Calculated properties

| compound | case | functional | remark | oxygen 1s core-level binding energy minus its mean value in the film without defects [eV] |
|---|---|---|---|---|
| amorphous InGaZnO4 | O atom (neighbours Ga at 1.88 Å (which has 5 O), Zn at 2.00 Å (5 O), In at 2.10 Å (5 O), In at 2.17 Å (5 O)), defect-free, quenched sample 1 | r2SCAN ΔSCF | not checked against measurements; a learned potential made the glass | -0.16 |